Computed values

tetragonal FeLuNS (P4/mmm, #123) / PBEsol (remark: not the ground state) / lowest optical-branch frequency at the BZ center (negative for an imaginary mode) -204.7 cm-1
monoclinic Sc₅RbTe₄Se₄ (Cm, #8), +2.4% isotropic strain within the (001) plane / PBEsol / mean atomic volume 28.6 Å^3/atom
tetragonal PdPtCo₂ (P4/mmm, #123), -1% uniaxial deformation along [001] / r²SCAN / mean atomic volume 13.2 Å^3/atom
hexagonal RuZr₂Si₃ (P6₃/mmc, #194) / LDA / density of states within about 0.4 eV of the Fermi energy 0.574 states/eV per atom
Ba3TaSe6 (C2/m) / HSE06 / calculated E_gap 0.00 eV
MgHg2Zn3Te6 (Cm) / mBJ / conduction-band effective mass 0.15 m_0
trigonal WMnSrO₆ (P312, #149) / PBEsol / c33 116.5 GPa / c44 40.01 GPa / largest single-site spin moment (m_max) 2.517 μB / Poisson's ratio from the Hill-averaged bulk and shear moduli 0.308 / v_L (polycrystal) 5.352 km/s / polycrystalline transverse sound velocity 2.817 km/s
orthorhombic Au₅Mo₃ (Pmm2, #25) / r²SCAN / ρ 15.62 g/cm³ / mean nearest-neighbor separation 2.710 angstrom / unit-cell parameter a 3.695 angstrom / length of lattice vector b 6.077 angstrom / c-axis lattice parameter 6.026 angstrom / average nearest-neighbor distance at the 12-coordinate Au site 2.917 angstrom